Simulation summary

## L12 ZnPt3 (Pm-3m), on the lattice of CoPt3
HSE06 results
remark: without LO-TO splitting
highest zone-center phonon: 202 cm⁻¹

## Ba2ZrTiSe6 (Fm-3m)
HSE06 results
calculated band gap: 0.28 eV

## rhombohedral B5P2As2Sb (#160)
GGA-PBEsol results
remark: without LO-TO splitting
highest zone-center phonon: 766 cm⁻¹

## orthorhombic WMoSi2 (#44)
SevenNet-l3i5 (machine-learned potential) results
formation energy: -0.23 eV per atom

## monoclinic SrCaYAgSe4 (#10), (001) biaxial strain, ε = -0.8%
PBE0 results
calculated band gap: 2.46 eV

## orthorhombic InGa2AlAs4 (#25), (100) biaxial strain, ε = +0.8%
r²SCAN results
energy relative to the unstrained cell: 1.420 meV/atom
mean in-plane stress, positive in tension: 1.168 GPa

## tetragonal Y2SbO2 (#139), in the Y2BiO2 lattice
SCAN+rVV10 results
calculated band gap: 0.00 eV

## monoclinic Ca2ZnNAs (#11)
PET-OMat-S (machine-learned potential) results
volume: 20.0 Å³ per atom

## trigonal Li3HF2 (#164)
MS0 results
volume: 7.8 Å³ per atom

## rhombohedral Ba4N2HCl (#166)
r²SCAN results
density: 4.921 g/cm³
mean distance to the nearest neighbour: 2.874 Å
lattice constant a: 4.057 Å
lattice constant c: 43.59 Å
mean distance from the Cl site to its 6 nearest neighbours: 3.325 Å

## monoclinic SrGa4O7 (#15), [001] axis strained by +1.6%, remaining dimensions unchanged
MACE-MPA-0+D3(BJ) (machine-learned potential) results
energy relative to the unstrained cell: 1.752 meV/atom
uniaxial stress, positive in tension: 2.399 GPa

## orthorhombic Mn2FeNi (#25)
SG4 results
calculated band gap: 0.00 eV